[DFT-PBEsol] Rb2AuI (space group Cmcm): arithmetic mean of the Voigt and Reuss shear moduli = 6.26 GPa, isotropic Young's modulus in the Voigt–Reuss–Hill (VRH) scheme = 15.84 GPa, Poisson's ratio (Voigt–Reuss–Hill average) = 0.264, polycrystalline longitudinal elastic wave velocity vl = 1.995 km s⁻¹, transverse sound velocity vt of the polycrystalline aggregate = 1.129 km s⁻¹
[PET-OMAD-S (machine-learned potential)] BeCdSi2As4 (space group I-4): arithmetic mean of the Voigt and Reuss shear moduli = 39.62 GPa, isotropic Young's modulus in the Voigt–Reuss–Hill (VRH) scheme = 100.2 GPa, second-order elastic constant C11 = 108.0 GPa, second-order elastic constant C12 = 52.63 GPa, second-order elastic constant C13 = 53.07 GPa, second-order elastic constant C33 = 105.6 GPa
[DFT-PBEsol] BaAu₂SiTe₃Se (space group P1, triclinic): arithmetic mean of the Voigt and Reuss shear moduli = 10.51 GPa, isotropic Young's modulus in the Voigt–Reuss–Hill (VRH) scheme = 27.89 GPa, Poisson's ratio (Voigt–Reuss–Hill average) = 0.327, polycrystalline longitudinal elastic wave velocity vl = 2.400 km s⁻¹, transverse sound velocity vt of the polycrystalline aggregate = 1.216 km s⁻¹
[PET-OMat-S (machine-learned potential)] Mg₂Pd₂Ga (space group Immm, orthorhombic): arithmetic mean of the Voigt and Reuss shear moduli = 25.57 GPa, isotropic Young's modulus in the Voigt–Reuss–Hill (VRH) scheme = 69.45 GPa, Poisson's ratio (Voigt–Reuss–Hill average) = 0.358, polycrystalline longitudinal elastic wave velocity vl = 4.331 km s⁻¹, transverse sound velocity vt of the polycrystalline aggregate = 2.038 km s⁻¹, θD^el = 261.2 K
[DFT-PBEsol] Li2GaBO4 (space group I-4): arithmetic mean of the Voigt and Reuss shear moduli = 66.28 GPa, isotropic Young's modulus in the Voigt–Reuss–Hill (VRH) scheme = 167.8 GPa, second-order elastic constant C11 = 196.1 GPa, second-order elastic constant C12 = 52.08 GPa, second-order elastic constant C13 = 105.3 GPa
[SevenNet-l3i5 (machine-learned potential)] TaCoGe (space group P6₃mc, hexagonal): arithmetic mean of the Voigt and Reuss shear moduli = 68.96 GPa, isotropic Young's modulus in the Voigt–Reuss–Hill (VRH) scheme = 184.6 GPa, second-order elastic constant C11 = 277.0 GPa, second-order elastic constant C12 = 147.4 GPa, second-order elastic constant C13 = 146.5 GPa, second-order elastic constant C33 = 274.9 GPa
[PET-OMAD-S (machine-learned potential)] Pb₇S₃Se₄ (space group R3m, rhombohedral): arithmetic mean of the Voigt and Reuss shear moduli = 23.60 GPa, isotropic Young's modulus in the Voigt–Reuss–Hill (VRH) scheme = 61.16 GPa, second-order elastic constant C11 = 80.68 GPa, second-order elastic constant C12 = 27.04 GPa, second-order elastic constant C13 = 42.24 GPa, second-order elastic constant C33 = 65.29 GPa
[EAM (force field)] AgTi₄ (space group I4/mmm, tetragonal): arithmetic mean of the Voigt and Reuss shear moduli = 31.57 GPa, isotropic Young's modulus in the Voigt–Reuss–Hill (VRH) scheme = 85.51 GPa, second-order elastic constant C11 = 159.0 GPa, second-order elastic constant C12 = 47.91 GPa, second-order elastic constant C13 = 86.55 GPa, second-order elastic constant C33 = 120.1 GPa